1. Sc2Hf3Al (space group Cmmm): DFT (r2SCAN) unscreened Drude ħω_p 3.06 eV, minimum principal-axis bare plasma energy ħω_p,min 2.84 eV, lowest plasmon excitation energy 14.81 eV, −ε′/ε″ (633 nm) 0.40, solar-weighted absorptance of an optically thick sample 39 %, T_lum (film thickness 10 nm) 27 %
2. Ca₄CuZn₃ (space group Pmm2): DFT (r2SCAN) unscreened Drude ħω_p 4.65 eV, minimum principal-axis bare plasma energy ħω_p,min 3.34 eV, lowest plasmon excitation energy 10.82 eV, −ε′/ε″ (633 nm) 1.5, solar-weighted absorptance of an optically thick sample 26 %, T_lum (film thickness 10 nm) 46 %
3. Ag2AuSn2 (space group P-1): DFT (r2SCAN) unscreened Drude ħω_p 6.36 eV, minimum principal-axis bare plasma energy ħω_p,min 5.43 eV, lowest plasmon excitation energy 10.60 eV, −ε′/ε″ (633 nm) 0.81, solar-weighted absorptance of an optically thick sample 27 %, T_lum (film thickness 10 nm) 24 %
4. ScNb₅C₅ (space group C2/m): DFT (r2SCAN) unscreened Drude ħω_p 3.20 eV, minimum principal-axis bare plasma energy ħω_p,min 3.04 eV, lowest plasmon excitation energy 22.25 eV, solar-weighted absorptance of an optically thick sample 47 %, T_lum (film thickness 10 nm) 23 %, energy width ΔE of the hyperbolic window 0.00 eV
5. MgAl₅ (space group Amm2): DFT (r2SCAN) unscreened Drude ħω_p 9.95 eV, minimum principal-axis bare plasma energy ħω_p,min 9.43 eV, lowest plasmon excitation energy 15.10 eV, −ε′/ε″ (633 nm) 2.9, solar-weighted absorptance of an optically thick sample 8 %, T_lum (film thickness 10 nm) 9 %
6. Mo₅Ge₃C (space group P6₃/mcm): DFT (r2SCAN) unscreened Drude ħω_p 3.17 eV, minimum principal-axis bare plasma energy ħω_p,min 2.45 eV, −ε′/ε″ (633 nm) 0.01, solar-weighted absorptance of an optically thick sample 41 %, T_lum (film thickness 10 nm) 24 %, average interband contribution to Im(ε) in the 800–2500 nm range 48
7. Ca₂AlGe (space group Amm2): DFT (r2SCAN) unscreened Drude ħω_p 2.57 eV, minimum principal-axis bare plasma energy ħω_p,min 1.36 eV, lowest plasmon excitation energy 12.43 eV, onset of interband transitions 0.39 eV, solar-weighted absorptance of an optically thick sample 55 %, T_lum (film thickness 10 nm) 32 %
8. AuGeSi (space group Pmm2): DFT (r2SCAN) unscreened Drude ħω_p 3.98 eV, minimum principal-axis bare plasma energy ħω_p,min 1.23 eV, lowest plasmon excitation energy 14.64 eV, onset of interband transitions 0.38 eV, solar-weighted absorptance of an optically thick sample 53 %, T_lum (film thickness 10 nm) 35 %